compound  system  method  remark  most stable charge state from the VBM to the CBM of 4H-SiC [e]
C substituting for Si close to the interface between SiO2 and 4H-SiC(11-20)  in 4H-SiC, 6.8 Å from interface 1, site coordinated by 4 C  r2SCAN meta-GGA  one site in one model; shallow levels aren't counted  0.00